SrCu12 (No. 12), neutral vacant copper site (12-fold site), 26-atom simulation cell
functional: r²SCAN
density of states within about 0.4 eV of the Fermi level: 0.321 states/eV per atom